Simulation summary

crystal; system; theory; remark; ν̃_harm of the band's lowest-wavenumber component [cm-1]; ω_harm (highest mode of the band) [cm-1]
SiO2 (amorphous, surface OH: 4.1 nm⁻²); "band of the bend of OH bonded to Si (the lower in wavenumber of 2 such; 2 modes per cell) at the reacting site after the step O-H* + SiMe3(NEt2) → O-SiMe2(NEt2)* + CH4, cell covering 1.5 square nanometres"; r²SCAN+rVV10; "such values missed their lab check in r2SCAN+rVV10; one small patch, and a learned potential made the glass; the product may have lower forms"; 1063; 1088